Simulation summary

Calculations on Zn₄Te₂SSe (Amm2, #38) with r2SCAN meta-GGA (remark: doubtful: it includes the strain energy of another functional's geometry) yield a mixing energy relative to Zn₄S₃Se and Zn₄Te₃Se in the Amm2 structure of 32.40 meV/atom.